Relaxed structures from a DFT study of an N vacancy near the interface of Si3N4 on the polar faces of Al0.25Ga0.75N

They can include metastable forms and reference structures, such as a clean host or a free molecule. Learned potentials proposed many of the starting structures, and made any amorphous part.

A periodic cell (Al20Ga55H21N145Si50, charge -2, net moment 1 μB), relaxed in HSE06:
291
Lattice="11.4786 0 0 -0.4415 11.4701 0 -0.3003 -0.2072 23.7841" pbc="T T T"
H 7.216 10.388 0.05
N 10.238 1.184 0.509
N -0.005 6.587 0.549
N 9.141 4.386 0.661
N 7 1.98 0.822
N 6.08 5.047 0.764
N 2.135 8.898 0.825
N 10.58 9.666 0.832
N 4.393 11.081 0.847
N 3.807 2.72 0.873
N 0.735 3.492 0.852
N 8.302 7.372 0.919
N 5.247 8.042 0.906
N 1.665 0.405 0.996
N 3.088 5.803 0.957
N 7.5 10.427 1.028
Ga 8.76 2.482 1.245
Ga 1.769 7.047 1.338
Ga 10.133 7.848 1.338
Al 9.275 10.965 1.325
Ga 3.401 0.882 1.435
Al 0.423 1.658 1.383
Ga 5.681 3.196 1.378
Ga 10.923 4.841 1.391
Ga 7.826 5.573 1.431
Al 4.753 6.274 1.447
Al 0.853 10.178 1.418
Ga 6.588 0.285 1.494
Ga 2.559 4.093 1.461
Ga 6.994 8.642 1.531
Ga 3.911 9.334 1.485
N 9.243 10.937 3.243
N 0.369 1.755 3.289
N 8.798 2.521 3.259
N 5.664 3.332 3.349
N 10.958 4.841 3.305
N 1.729 7.115 3.35
N 10.101 7.841 3.295
N 0.87 10.068 3.327
N 6.549 0.217 3.423
N 3.509 0.957 3.39
N 2.569 4.063 3.408
N 7.824 5.552 3.358
N 4.823 6.336 3.367
N 6.949 8.619 3.445
N 3.901 9.322 3.416
Ga 1.701 0.444 3.9
Ga 10.104 1.247 3.936
Ga 7.007 2.036 3.933
Ga 9.2 4.292 3.948
Al 3.037 5.837 3.902
Ga 10.556 9.645 3.924
Ga 3.906 2.763 3.974
Ga 0.8 3.524 3.963
Al 6.089 5.063 3.961
Ga -0.034 6.603 3.974
Ga 8.329 7.343 3.965
Al 5.219 8.084 4.001
Al 2.145 8.849 3.982
Ga 7.474 10.434 3.972
Ga 4.354 11.145 4.029
N 6.112 5.058 5.849
N 3.003 5.854 5.832
N 1.705 0.47 5.879
N 10.105 1.241 5.889
N 6.992 1.98 5.907
N 3.9 2.766 5.92
N 0.778 3.556 5.918
N 9.254 4.315 5.9
N -0.027 6.561 5.93
N 8.336 7.366 5.903
N 5.199 8.14 5.881
N 2.172 8.854 5.885
N 10.546 9.655 5.874
N 7.435 10.463 5.925
N 4.375 11.138 5.98
Al 6.555 0.229 6.506
Ga 3.46 0.979 6.542
Ga 0.395 1.748 6.541
Ga 8.771 2.513 6.501
Ga 5.669 3.279 6.52
Ga 2.571 4.064 6.506
Al 10.984 4.809 6.514
Ga 7.877 5.568 6.492
Ga 4.776 6.332 6.493
Al 1.723 7.098 6.468
Ga 10.115 7.878 6.511
Ga 6.984 8.651 6.486
Al 3.901 9.375 6.497
Ga 0.841 10.158 6.523
Ga 9.228 10.93 6.522
N 6.543 0.242 8.41
N 8.768 2.523 8.444
N 10.988 4.796 8.412
N 7.829 5.571 8.435
N 1.723 7.099 8.358
N 6.954 8.642 8.434
N 3.931 9.346 8.386
N 3.435 1.025 8.507
N 0.431 1.723 8.515
N 5.629 3.317 8.48
N 2.615 4.027 8.47
N 4.83 6.338 8.455
N 10.101 7.921 8.454
N 0.858 10.211 8.492
N 9.234 10.939 8.471
Ga 6.986 2.033 9.05
Ga 9.198 4.325 9.03
Al 6.105 5.063 9.041
Ga -0.049 6.609 8.993
Ga 8.318 7.374 9.005
Al 5.228 8.11 8.992
Ga 7.446 10.437 9.021
Ga 4.317 11.153 9.024
Al 1.73 0.475 9.137
Ga 10.104 1.261 9.086
Al 3.9 2.782 9.089
Ga 0.852 3.535 9.124
Ga 3.03 5.831 9.069
Ga 2.157 8.867 9.057
Ga 10.572 9.701 9.151
N 6.124 5.05 10.936
N -0.051 6.643 10.912
N 8.333 7.406 10.932
N 5.228 8.124 10.88
N 10.092 1.331 11.034
N 7.039 2.029 11.013
N 3.907 2.8 10.99
N 9.183 4.33 10.966
N 2.976 5.871 11.017
N 2.183 8.809 11.005
N 7.465 10.454 10.975
N 4.286 11.072 10.969
N 1.709 0.481 11.052
N 0.833 3.528 11.129
N 10.574 9.758 11.159
Ga 6.493 0.217 11.483
Ga 10.961 4.876 11.529
Ga 6.988 8.654 11.468
Al 3.918 9.294 11.539
Al 0.383 1.732 11.629
Al 8.784 2.587 11.572
Ga 5.673 3.279 11.597
Ga 7.855 5.646 11.585
Ga 4.787 6.333 11.551
Al 1.639 7.082 11.589
Ga 10.102 7.921 11.595
Ga 3.496 0.99 11.675
Ga 9.185 11.045 11.684
Ga 2.618 4.097 11.789
Ga 0.952 10.139 11.799
H 3.821 1.125 13.238
H 0.31 1.517 13.21
N 6.36 0.082 13.347
N 8.877 2.892 13.397
N 5.059 6.237 13.443
N 1.313 7.143 13.436
N 10.739 5.19 13.455
N 8.044 5.835 13.521
N 9.972 7.842 13.492
N 7.016 8.658 13.462
N 4.034 8.752 13.451
N 1.627 9.852 13.636
N 5.651 3.225 13.69
N 2.988 4.366 13.661
N 8.639 11.34 13.723
H 6.617 3.518 13.871
H -0.069 4.53 13.884
Si 9.094 4.551 13.941
H 4.111 9.671 13.904
Si 8.39 7.487 14.05
Si 7.064 10.468 14.039
Si -0.256 6.836 14.117
Si 2.338 8.322 14.133
Si 4.578 4.77 14.213
Si 5.402 7.756 14.153
H 9.402 10.882 14.243
Si 5.833 1.432 14.344
H 0.574 2.66 14.299
Si 8.882 1.592 14.561
N 0.618 3.409 14.998
Si 1.342 10.592 15.104
Si 2.206 4.026 15.164
N 7.321 1.547 15.322
N 1.807 0.8 15.412
N 10.263 1.708 15.633
N 9.215 4.233 15.59
N -0.327 10.51 15.646
N 4.937 0.709 15.679
N 8.38 7.908 15.718
N 6.855 10.342 15.722
N 3.392 2.929 15.793
N 2.731 7.891 15.781
N 5.575 7.86 15.772
N 4.588 5.135 15.935
N -0.443 6.788 15.868
Si 10.657 3.375 15.981
Si 0.136 0.735 16.113
Si 3.294 1.306 16.14
H 9.104 5.01 16.232
N 1.935 5.367 16.245
Si 6.902 8.683 16.314
Si 6.608 0.331 16.361
Si 3.376 6.364 16.469
Si 9.733 7.606 16.723
Si 2.61 9.333 16.809
Si 4.391 3.683 16.946
Si 0.464 5.759 17.035
H 6.501 2.693 17.132
Si -0.221 10.19 17.323
N 11.032 4.176 17.435
N 5.619 2.655 17.639
H 6.699 6.159 17.668
N 10.2 8.944 17.717
N -0.096 0.385 17.832
N 2.882 1.298 17.795
N 9.309 6.42 17.901
N 1.353 9.918 17.903
N 7.031 0.41 18.028
N 7.117 8.969 17.985
H 2.518 0.419 18.13
N 3.754 6.648 18.149
N 3.331 3.984 18.248
N 0.537 6.736 18.505
Si 7.815 6.037 18.627
Si 3.628 8.278 18.717
Si 7.418 10.53 18.718
Si 9.931 3.877 18.823
Si 2.678 2.566 18.915
Si 5.875 1.394 18.98
N 9.598 2.206 18.981
N 8.202 4.445 19.145
H 8.61 2.104 19.178
Si 10.48 6.469 19.198
Si 10.423 0.721 19.255
Si 3.757 5.285 19.254
N 9.01 10.752 19.276
Si 9.934 9.247 19.39
Si 6.535 8.319 19.484
N 5.062 0.042 19.746
Si 1.402 9.976 19.66
N 1.179 2.83 19.799
N 2.29 8.487 19.807
N 4.9 8.508 19.785
N 10.777 4.908 19.901
N 5.255 4.705 20.024
Si 1.497 7.026 20.029
N 7.347 6.935 20.074
N 9.786 7.721 20.12
N 3.687 2.155 20.206
N 2.296 5.506 20.202
N -0.177 9.8 20.224
N 6.826 9.904 20.209
N 2.115 0.129 20.302
N 6.409 2.422 20.29
Si 6.957 4.062 20.256
Si 0.907 4.431 20.459
Si 5.015 10.038 20.699
Si 3.748 0.412 20.816
Si 4.862 3.154 20.766
Si 1.159 1.44 20.917
H -0.412 10.572 20.852
N 11.012 0.849 21.025
Si 8.628 7.344 21.306
H 0.137 8.173 21.43
N 0.547 7.243 21.509
N 3.502 10.189 21.564
Si 7.443 10.126 21.816
N 8.487 0.293 22.039
N 7.263 4.337 21.998
N 0.61 4.724 22.177
N 9.437 5.977 22.213
N 8.292 8.722 22.205
H 7.664 0.793 22.383
N 4.127 0.983 22.438
Si 9.881 1.222 22.392
N 1.639 2.221 22.41
N 10.05 2.975 22.397
N 4.49 3.632 22.364
H 5.391 6.152 22.365
N 5.807 10.285 22.365
Si -0.296 6.143 22.533
Si 8.879 4.352 22.665
Si 5.712 4.774 22.793
Si 3.387 2.4 22.929
Si 0.316 3.256 22.915
Si 4.285 10.92 22.893
H 1.907 8.713 23.589
H 10.218 9.435 23.594
H 7.969 7.333 23.693
H 4.971 7.88 23.671

A periodic cell (Al20Ga55H21N146Si50), relaxed in r2SCAN:
292
Lattice="11.4786 0 0 -0.4415 11.4701 0 -0.3003 -0.2072 23.7841" pbc="T T T"
H 7.222 10.365 0.035
N 10.203 1.221 0.493
N 0.032 6.642 0.529
N 9.156 4.423 0.666
N 6.988 2.004 0.794
N 0.737 3.539 0.848
N 6.089 5.062 0.75
N 2.126 8.917 0.838
N 10.564 9.7 0.815
N 4.314 11.111 0.825
N 3.822 2.739 0.854
N 3.095 5.823 0.941
N 8.302 7.394 0.916
N 5.24 8.067 0.9
N 1.639 0.436 0.953
N 7.464 10.448 1.013
Ga 8.742 2.517 1.238
Ga 10.137 7.877 1.319
Al 9.248 10.986 1.305
Ga 6.54 0.307 1.444
Al 0.404 1.695 1.362
Ga 5.686 3.22 1.383
Ga 10.933 4.89 1.389
Ga 7.831 5.596 1.433
Al 4.76 6.293 1.435
Ga 1.784 7.067 1.357
Al 0.84 10.206 1.407
Ga 3.359 0.916 1.451
Ga 2.567 4.119 1.457
Ga 6.984 8.655 1.532
Ga 3.902 9.35 1.497
N 9.23 10.952 3.227
N 0.359 1.77 3.275
N 8.792 2.533 3.251
N 5.662 3.343 3.349
N 10.96 4.862 3.304
N 10.104 7.857 3.283
N 0.863 10.091 3.319
N 6.532 0.227 3.387
N 3.49 0.973 3.394
N 2.572 4.075 3.404
N 7.825 5.564 3.359
N 4.824 6.347 3.362
N 1.733 7.128 3.362
N 6.949 8.63 3.445
N 3.898 9.335 3.423
Ga 1.684 0.46 3.914
Ga 10.097 1.257 3.934
Ga 6.999 2.038 3.925
Ga 9.2 4.304 3.943
Al 3.042 5.846 3.911
Ga 10.548 9.663 3.917
Ga 3.904 2.775 3.979
Ga 0.801 3.536 3.958
Al 6.088 5.076 3.962
Ga -0.034 6.623 3.98
Ga 8.333 7.358 3.962
Al 5.219 8.094 4.005
Al 2.138 8.869 3.986
Ga 7.46 10.45 3.962
Ga 4.346 11.159 4.029
N 3.003 5.856 5.84
N 1.696 0.471 5.887
N 10.1 1.241 5.888
N 6.993 1.976 5.897
N 3.9 2.765 5.923
N 0.776 3.557 5.914
N 9.254 4.313 5.895
N 6.113 5.057 5.85
N -0.029 6.568 5.936
N 8.341 7.371 5.903
N 5.199 8.142 5.888
N 2.169 8.862 5.89
N 10.54 9.661 5.871
N 7.43 10.468 5.916
N 4.374 11.141 5.981
Al 6.553 0.229 6.514
Ga 3.458 0.977 6.548
Ga 0.388 1.75 6.547
Ga 8.766 2.514 6.506
Ga 5.674 3.274 6.523
Ga 2.571 4.062 6.509
Al 10.983 4.81 6.514
Ga 7.879 5.57 6.49
Ga 4.779 6.33 6.501
Al 1.724 7.104 6.478
Ga 10.116 7.884 6.519
Ga 6.987 8.655 6.489
Al 3.898 9.378 6.51
Ga 0.835 10.155 6.532
Ga 9.22 10.929 6.529
N 6.548 0.231 8.418
N 10.992 4.79 8.412
N 7.837 5.565 8.432
N 1.73 7.099 8.37
N 6.961 8.637 8.439
N 3.932 9.338 8.404
N 3.43 1.007 8.509
N 0.425 1.706 8.519
N 8.767 2.513 8.45
N 5.638 3.296 8.482
N 2.614 4.011 8.472
N 4.838 6.324 8.461
N 10.11 7.917 8.467
N 0.855 10.193 8.503
N 9.228 10.925 8.482
Ga 9.202 4.318 9.035
Al 6.116 5.041 9.042
Ga -0.039 6.6 9.004
Ga 8.324 7.367 9.009
Al 5.237 8.098 8.996
Ga 4.323 11.15 9.045
Al 1.727 0.455 9.146
Ga 10.096 1.246 9.103
Ga 6.989 2.013 9.08
Al 3.905 2.761 9.088
Ga 0.846 3.519 9.124
Ga 3.033 5.816 9.064
Ga 2.161 8.863 9.085
Ga 7.442 10.429 9.053
Ga 10.572 9.699 9.173
N 6.14 5.014 10.935
N -0.025 6.63 10.924
N 8.349 7.394 10.939
N 5.245 8.098 10.888
N 10.078 1.3 11.048
N 7.05 1.997 11.049
N 3.91 2.761 10.981
N 9.19 4.32 10.967
N 2.986 5.842 11.01
N 7.452 10.436 11.015
N 4.291 11.065 10.988
N 1.694 0.438 11.061
N 0.82 3.488 11.13
N 2.2 8.801 11.06
N 10.582 9.75 11.196
Ga 10.969 4.859 11.535
Ga 4.8 6.293 11.528
Ga 7.002 8.631 11.488
Al 3.955 9.286 11.546
Ga 6.482 0.204 11.565
Al 0.367 1.687 11.642
Al 8.796 2.578 11.601
Ga 5.672 3.235 11.628
Ga 7.862 5.63 11.592
Al 1.667 7.052 11.612
Ga 10.123 7.903 11.592
Ga 3.474 0.969 11.705
Ga 9.164 11.029 11.747
Ga 2.613 4.05 11.753
Ga 0.969 10.113 11.85
H 0.265 1.398 13.212
H 3.596 1.037 13.262
N 6.244 -0.026 13.429
N 8.947 2.909 13.407
N 5.062 6.175 13.428
N 10.767 5.198 13.458
N 8.073 5.856 13.529
N 1.391 7.092 13.468
N 10.04 7.851 13.492
N 7.033 8.587 13.511
N 4.117 8.741 13.47
N 2.963 4.277 13.622
N 5.591 3.167 13.669
N 1.668 9.745 13.85
N 8.557 11.316 13.782
H 6.559 3.401 13.92
H -0.057 4.508 13.872
Si 9.112 4.559 13.947
H 4.204 9.683 13.883
Si 8.47 7.486 14.047
Si 4.583 4.652 14.134
Si -0.198 6.825 14.115
Si 5.475 7.678 14.086
Si 7.002 10.459 14.132
H 0.419 2.543 14.241
Si 2.466 8.22 14.18
H 9.335 10.889 14.322
Si 5.855 1.281 14.541
Si 8.761 1.64 14.614
N 0.537 3.294 14.932
Si 2.144 3.844 15.07
Si 1.05 10.51 15.175
N 7.268 1.642 15.325
N 1.64 0.715 15.44
N 9.219 4.29 15.601
N 10.823 10.538 15.581
N 4.732 0.495 15.745
N 10.132 1.727 15.741
N 3.098 7.583 15.672
N 8.513 7.933 15.736
N 3.339 2.806 15.775
N 4.612 4.958 15.844
N 5.753 7.722 15.79
N 6.645 10.187 15.769
N -0.38 6.809 15.872
Si 10.616 3.374 15.988
Si -0.036 0.726 16.127
Si 3.119 1.213 16.169
H 9.088 5.061 16.243
N 1.824 5.179 16.159
Si 3.277 5.983 16.365
Si 7.089 8.624 16.382
Si 5.38 10.956 16.717
Si 9.84 7.61 16.785
Si 4.397 7.995 16.773
N 1.441 9.835 16.833
H 6.326 2.234 16.924
Si 4.429 3.55 16.886
Si 0.446 5.71 17.014
Si -0.245 10.137 17.214
N 4.23 9.628 17.302
N 11.048 4.171 17.433
N 5.582 2.474 17.6
H 6.787 6.103 17.684
N 2.668 1.323 17.83
N 3.918 6.683 17.844
N -0.025 0.282 17.882
N 9.38 6.446 17.947
N 10.352 8.91 17.858
Si 2.641 9.482 17.917
N 6.843 0.158 18.029
H 1.898 0.714 18.094
N 7.103 8.828 18.056
N 3.417 4.086 18.171
H 8.774 2.058 18.402
N 0.601 6.742 18.446
Si 7.885 6.04 18.665
Si 2.668 2.707 18.844
Si 7.401 10.414 18.771
N 9.643 2.182 18.921
Si 10 3.877 18.855
Si 5.868 1.301 18.984
N 8.298 4.431 19.139
Si 3.94 5.455 19.143
Si 10.555 6.513 19.234
Si 10.408 0.695 19.274
N 9.029 10.703 19.342
N 2.073 8.887 19.402
Si 6.4 8.21 19.634
Si 10.113 9.304 19.561
N 4.924 -0.058 19.794
N 1.243 2.963 19.814
Si 1.636 7.2 19.831
N 5.384 4.746 19.93
N 10.862 4.946 19.9
N 3.768 2.286 20.062
N 2.448 5.687 20.079
N 7.427 6.907 20.11
N 4.798 8.214 20.056
Si 7.073 4.003 20.235
N 9.876 7.761 20.189
N 6.723 9.863 20.215
N 6.427 2.389 20.261
N 2.105 0.298 20.428
Si 1.03 4.588 20.442
N -0.081 9.871 20.63
Si 3.741 0.711 20.703
Si 4.929 3.256 20.691
Si 4.81 9.803 20.684
Si 1.668 10.068 20.672
Si 1.109 1.59 20.943
N 10.972 0.953 21.013
H -0.458 10.712 21.085
Si 8.647 7.388 21.327
N 0.708 7.322 21.407
H 0.183 8.199 21.362
N 3.114 9.942 21.677
Si 7.28 10.132 21.809
N 7.322 4.321 21.987
N 8.382 0.31 22.053
N 0.719 4.81 22.163
N 9.516 6.031 22.21
N 8.203 8.758 22.212
H 7.566 0.861 22.346
N 4.526 3.643 22.307
H 5.449 6.155 22.326
N 5.552 10.229 22.299
N 4.082 0.973 22.366
Si 9.8 1.274 22.387
N 1.654 2.308 22.418
N 10.084 3.041 22.388
Si -0.193 6.229 22.492
Si 8.928 4.409 22.666
Si 5.759 4.785 22.776
Si 3.409 2.432 22.919
Si 0.345 3.351 22.91
Si 4.067 10.866 22.866
H 1.92 8.7 23.602
H 10.209 9.465 23.574
H 7.947 7.365 23.69
H 4.963 7.921 23.662
